{"formula": "the reaction HCl* → Cl* + H* on Ru/Si-terminated CsCl-type RuSi(110) precovered with 8.2 Cl per nm²", "case": "0.97 nm² cell", "xc": "optB88-vdW//rev-vdW-DF2", "remark": "the same calculation in rev-vdW-DF2 missed its lab check on clean surfaces' barriers; the layer has a lower arrangement that the search missed; the surface itself rearranges; the layer rearranges into a higher form than its reference, and a lower one may exist; the search may have missed a lower arrangement of the layer", "E_a,app (from the gas-phase reactant) [eV]": 0.28}
{"formula": "HCOOH* → CHOH* + O* on acac-precovered Ir(111) (1.9 acac/nm²)", "case": "1.61 nm² cell, acac: acetylacetonate", "xc": "optB88-vdW//rev-vdW-DF2", "remark": "the same calculation in rev-vdW-DF2 missed its lab check on clean surfaces' barriers; any barrier to entering the layer is left out", "E_a,app (from the gas-phase reactant) [eV]": 0.13}
{"formula": "elementary step MoCl5* → MoCl4* + Cl* on CO-covered Mo(110) with 5.3 preadsorbed CO per nm²", "case": "slab cell with a surface area of 1.12 nm²", "xc": "rev-vdW-DF2", "remark": "this method missed its lab check on clean surfaces' barriers; any barrier to entering the layer is left out", "E_a,app (from the gas-phase reactant) [eV]": -5.54}
{"formula": "the reaction SiHCl3* → SiCl3* + H* on Si-terminated NbSi2(10-12) precovered with 6.5 Br per nm²", "case": "1.53 nm² cell", "xc": "optB88-vdW//rev-vdW-DF2", "remark": "the same calculation in rev-vdW-DF2 missed its lab check on clean surfaces' barriers; the barrier may be too high, as the path starts above the reactants' lowest state; the surface itself rearranges; the layer rearranges into a higher form than its reference, and a lower one may exist", "E_a,app (from the gas-phase reactant) [eV]": 1.00}
{"formula": "reaction RuCp2* → Ru(cyclo[CCHCHCHCH])(Cp)* + H* on Ru(0001) precovered with 7.5 CO per nm²", "case": "slab cell with a surface area of 1.59 nm²", "xc": "rev-vdW-DF2", "remark": "this method missed its lab check on clean surfaces' barriers; any barrier to entering the layer is left out", "E_a,app (from the gas-phase reactant) [eV]": -1.13}
{"formula": "Al(CH3)2Cl* → Al(CH3)Cl* + CH3* step on an Al-terminated θ-CuAl2(001) slab carrying 2.2 co-adsorbed hfac per nm²", "case": "1.83 nm² cell, hfac: hexafluoroacetylacetonate", "xc": "RPBE//rev-vdW-DF2", "remark": "the layer has a lower arrangement that the search missed; counts from the reactant's rearranged layer; the top may be too high, as its layer is in a higher form than the reactant's; the search may have missed a lower arrangement of the layer", "E_a,app (from the gas-phase reactant) [eV]": 1.55}
{"formula": "the reaction Rh(acac)(CO)2* → Rh(acac)(CO)* + CO* on Rh(211) precovered with 5.6 Al per nm²", "case": "1.78 nm² cell, acac: acetylacetonate", "xc": "r2SCAN+rVV10//rev-vdW-DF2", "remark": "the same calculation in rev-vdW-DF2 missed its lab check on clean surfaces' barriers; the slab's lower magnetic state isn't used", "E_a,app (from the gas-phase reactant) [eV]": -5.97}
{"formula": "reaction Si2H6* → SiH3SiH2* + H* on Ni/Si-terminated NiSi(111) with 1.9 dmap (1-dimethylamino-2-propoxide) per nm² preadsorbed", "case": "1.54 nm² cell, dmap: 1-dimethylamino-2-propoxide", "xc": "optB88-vdW//rev-vdW-DF2", "remark": "the same calculation in rev-vdW-DF2 missed its lab check on clean surfaces' barriers; the layer has a lower arrangement that the search missed; the surface itself rearranges", "E_a,app (from the gas-phase reactant) [eV]": -0.34}
{"formula": "Al(CH3CH(CH2)CH3)2(Cp)* → Al(CH3CH(CH2)CH3)2* + (Cp)* on the Al/Ru-terminated RuAl(110) surface", "xc": "optB88-vdW//rev-vdW-DF2", "remark": "the same calculation in rev-vdW-DF2 missed its lab check", "E_a,app (from the gas-phase reactant) [eV]": -2.92}